Computed values

1. reaction Ru(CH2CHCH2)2(cod)(g) + 4 chd(g) → Ru(s) + 4 cyclo[CH2CH2CH2CH2CHCH](g) + 7/3 C6H6(g), chd: 1,3-cyclohexadiene, cod: 1,5-cyclooctadiene: CCSD(T) with measured sublimation enthalpies enthalpy change of the reaction at 298 K -4.75 eV
2. the reaction 1/2 [Al(N(CH3)2)3]2(g) + 1/2 [Cu(Me-amd)]2(g) → Cu(s) + Al(N(CH3)2)2(Me-amd)(g) + CH3NCH2(g) + 1/2 H2(g), Me-amd: N,N'-dimethylacetamidinate: ωB97M-V with measured sublimation enthalpies (remark: this method missed its lab check) enthalpy change of the reaction at 298 K 0.53 eV
3. MoCl₅(g) + 5/6 Al(CH₃)₃(g) = Mo(s) + 5/6 AlCl₃(g) + 5/2 CH₃Cl(g): ωB97M(2) with measured sublimation enthalpies (remark: the same calculation in ωB97M-V missed its lab check) enthalpy change of the reaction at 298 K -2.44 eV